Cl5KRbTi [Pmmm], 1:1 superlattice | DFT (r2SCAN) | mean distance from K to its 10 nearest neighbours 3.453 Å
potassium tetrachloroaurate(III) (KAuCl4) [C2/c] | hybrid DFT (HSE06) | mean distance from K to its 10 nearest neighbours 3.508 Å
Au2Cl8CsK [C2], 1:1 superlattice | hybrid DFT (HSE06) | mean distance from K to its 10 nearest neighbours 3.541 Å | mean distance from Cs to its 10 nearest neighbours 3.677 Å